DFT results

| Crystal | Symmetry | Functional | Volume [Å³ per atom] |
|---|---|---|---|
| AgMnCl5 | Cc | r2SCAN+U+rVV10 | 23.4 |